Calculated properties

Formula & Space group & Theory & Formation enthalpy [eV/atom] \\
\hline
Rb$_2$TeF$_7$ & C2/c, no. 15 & r²SCAN & -2.50 \\